First-principles data

According to r2SCAN meta-GGA, ordered Hg₀.₂₅Cd₀.₇₅O (space group Pmn2₁) has a ρ of 7.54 g cm⁻³, an energy above the convex hull of competing phases of 111 meV atom⁻¹ and a cohesive energy of 2.81 eV atom⁻¹.
At the r2SCAN meta-GGA level, TiGaSb (space group P4/nmm) shows a ρ of 6.88 g cm⁻³, a cohesive energy of 3.70 eV atom⁻¹ and a density of states at the Fermi level of 0.71 per eV per atom.
According to r2SCAN meta-GGA, Mg₂Cu (space group Fddd) has a ρ of 3.52 g cm⁻³, an energy above the convex hull of competing phases of -34 meV atom⁻¹, a cohesive energy of 2.54 eV atom⁻¹ and a density of states at the Fermi level of 0.28 per eV per atom.
Measurements on Na2Si4O9 (ertixiite, cubic) find a density of 2.34 g/cm³ (calculated from X-ray cell). According to r2SCAN meta-GGA, Na₂Si₄O₉ (space group C2/m) has a ρ of 2.37 g cm⁻³, an energy above the convex hull of competing phases of 35 meV atom⁻¹ and a cohesive energy of 5.88 eV atom⁻¹.
According to r2SCAN+rVV10, ordered SnTe₀.₅S₀.₅ (space group P2₁/m) has a ρ of 5.75 g cm⁻³, an energy above the convex hull of competing phases of 37 meV atom⁻¹ and a cohesive energy of 3.49 eV atom⁻¹.
According to r2SCAN+rVV10, BiVMoO₇ (space group P2₁) has a ρ of 6.31 g cm⁻³, an energy above the convex hull of competing phases of 90 meV atom⁻¹ and a cohesive energy of 5.39 eV atom⁻¹.
According to r2SCAN0, AuAl₇F₂₄ (space group P1̄) (no spin) has a ρ of 4.03 g cm⁻³.
At the r2SCAN+rVV10 level, Sr₃PbSe₃S (space group Pm3̄m) shows a ρ of 5.24 g cm⁻³, an energy above the convex hull of competing phases of 7 meV atom⁻¹ and a cohesive energy of 4.49 eV atom⁻¹.